Simulation summary

When Zr3Fe8Ga [R3m] is calculated with r²SCAN, the nearest neighbours (Fe–Fe) is 2.45 Å, the nearest neighbours (Fe–Ga) is 2.83 Å and the nearest neighbours (Zr–Fe) is 2.83 Å. We ran r²SCAN on tetragonal Nb2Pd9Zn [P4/mmm, tetragonal] and found that its volume is 15 Å³ per atom. We ran r²SCAN on Ca2Pt7CuP3 [I-4m2] and found that its interband ε2 (3 eV) is 11 and its interband ε2 (5 eV) is 6.5. When D023-ZrGa3 [I4/mmm, tetragonal] is calculated with r²SCAN, the mean Bader basin volume (Zr) is 14.9 Å³ and the mean Bader basin volume (Ga) is 17.8 Å³. When hexagonal (H3O)In(HPO3)2 [P63mc, hexagonal] is calculated with r²SCAN+rVV10, the mean electron mass is 0.66 electron masses. When orthorhombic Ca3SbP [Cmcm, orthorhombic] is calculated with r²SCAN+rVV10, the mean Bader charge (Ca) is 1.41 e, the mean Bader charge (Sb) is -2.11 e and the mean Bader charge (P) is -2.12 e. When rhombohedral Mn2NiCuSb2 [R3m, rhombohedral] is calculated with r²SCAN, the plasma frequency is 4.72 eV, the rms Fermi velocity is 9.64 ×10⁵ m/s, the resistivity times mean free path is 21.6 ×10⁻¹⁶ Ω m², the lowest plasma frequency is 4.71 eV, the highest plasma frequency is 4.73 eV and the resistivity times mean free path along best axis is 21.1 ×10⁻¹⁶ Ω m². We ran r²SCAN+rVV10 on tetragonal CsNaSb [I4/mmm, tetragonal] and found that its energy above hull is 56 meV/atom, its cohesive energy is 2.11 eV/atom, its density is 3.74 g/cm³ and its formation energy with spin-orbit coupling is -0.540 eV/atom. When trigonal Rb3NaMn2Br8 [P-3m1, trigonal] is calculated with HSE, the computed least direct gap is 4.72 eV. When GeAs3 [R-3m] is calculated with r²SCAN+rVV10, the quadrupole coupling size (As) is 50.0 MHz and the highest NQR line (As) is 27.9 MHz. We ran r²SCAN on orthorhombic CoCr2SeS3 [Imm2, orthorhombic] and found that its net moment is 0.4 μB per atom. We ran r²SCAN+U on V2F7 [P21] and found that its electrons per atom (filled shells, V 3d) is 2.8, its band centre from the valence band top (filled shells, V 3d) is -4.12 eV, its electrons per atom (filled shells, F 2p) is 5.5 and its band centre from the valence band top (filled shells, F 2p) is -5.46 eV. When monoclinic CuRhTe4 [P2/m, monoclinic] is calculated with r²SCAN+rVV10, the mean Bader basin volume (Cu) is 14.3 Å³, the mean Bader basin volume (Rh) is 17.6 Å³ and the mean Bader basin volume (Te) is 29.3 Å³. We ran r²SCAN on monoclinic Pa2Np2S7 [Cm, monoclinic] and found that its electrons per atom (filled shells, S 3p) is 4.4 and its band centre from the valence band top (filled shells, S 3p) is -3.65 eV. When monoclinic TlPuV2O8 [C2/m, monoclinic] is calculated with r²SCAN shifted to the HSE06 gap, the refractive index at 589 nm (at 19° from a) is 2.10, the refractive index at 589 nm (along b) is 2.11 and the refractive index at 589 nm (at 17° from c) is 2.16. We ran r²SCAN+rVV10 on tetragonal Ba2Pt4AgBi3 [P-4m2, tetragonal] and found that its nearest neighbours (Pt–Bi) is 2.72 Å, its nearest neighbours (Pt–Ag) is 2.75 Å and its nearest neighbours (Ba–Ag) is 3.59 Å.